Calculated properties

Compound	Symmetry	System	Functional	Remark	Result
PbFCl-type NdOCl	-	uniaxially strained by +1.5% along [100]	PET-OMat-S (machine-learned potential)	-	E_strain 1.161 meV/atom; longitudinal stress in uniaxial tension (+) or compression (−) 1.331 GPa
Al3PAsSb	P3m1	-1.5% isotropic strain within the (0001) plane	LDA	-	E_strain 5.159 meV/atom; direction-averaged in-plane stress σ_ip (positive for tension) -2.372 GPa
WMoO6	Imma	-0.5% biaxial strain in the (100) plane	LDA	-	E_strain 1.101 meV/atom; direction-averaged in-plane stress σ_ip (positive for tension) -2.663 GPa
Ni2Si	Pnma	+2% uniaxial strain along [100]	PET-OMat-S (machine-learned potential)	-	E_strain 1.484 meV/atom; longitudinal stress in uniaxial tension (+) or compression (−) 2.083 GPa
ScInGaN3	P3m1	(10-10) plane strained biaxially by -2.4%, remaining dimensions unchanged	GGA-PBEsol	-	E_strain 21.91 meV/atom; direction-averaged in-plane stress σ_ip (positive for tension) -13.51 GPa
Sc2TiSiO7	Cm	uniaxially strained by +1% along [100]	GGA-PBEsol	-	E_strain 0.730 meV/atom; longitudinal stress in uniaxial tension (+) or compression (−) 2.014 GPa
SiGe	P3m1	(0001) plane strained biaxially by +3.6%, remaining dimensions unchanged	Tersoff (force field)	-	E_strain 34.69 meV/atom; direction-averaged in-plane stress σ_ip (positive for tension) 6.711 GPa
InAlP2	P-4m2	-1% uniaxial strain along [001]	r2SCAN+rVV10	-	E_strain 0.487 meV/atom; longitudinal stress in uniaxial tension (+) or compression (−) -0.703 GPa
Ba2SrTi3O9	Cmmm	+1.5% isotropic strain within the (001) plane	SevenNet-l3i5 (machine-learned potential)	-	E_strain 5.327 meV/atom; direction-averaged in-plane stress σ_ip (positive for tension) 4.317 GPa
Fe2Co3Pt3	P-4m2	uniaxially strained by -1.2% along [001]	MACE-MPA-0 (machine-learned potential)	-	E_strain 1.056 meV/atom; longitudinal stress in uniaxial tension (+) or compression (−) -2.099 GPa
Sc2InN3	C2/m	(001) plane strained biaxially by +2.4%, remaining dimensions unchanged	GGA-PBE	-	E_strain 16.91 meV/atom; direction-averaged in-plane stress σ_ip (positive for tension) 9.075 GPa
Mg2GeSiO6	R3	+2% isotropic strain within the (0001) plane	GGA-PBEsol	doubtful	E_strain 11.01 meV/atom
HfTiO4	P21	-2.25% isotropic strain within the (001) plane	PET-OMat-S+D3(BJ) (machine-learned potential)	-	E_strain 14.50 meV/atom; direction-averaged in-plane stress σ_ip (positive for tension) -9.965 GPa
MgScAlO4	R3m	+1% isotropic strain within the (0001) plane	GGA-PBE	-	E_strain 1.802 meV/atom; direction-averaged in-plane stress σ_ip (positive for tension) 2.780 GPa
LaIr2Si2	P4/nmm	uniaxially strained by +2% along [001]	GGA-PBEsol	-	E_strain 3.602 meV/atom; longitudinal stress in uniaxial tension (+) or compression (−) 3.508 GPa
Ti3Nb3Al2C4	P-3m1	+3% isotropic strain within the (0001) plane	MACE-MPA-0 (machine-learned potential)	-	E_strain 28.77 meV/atom; direction-averaged in-plane stress σ_ip (positive for tension) 11.03 GPa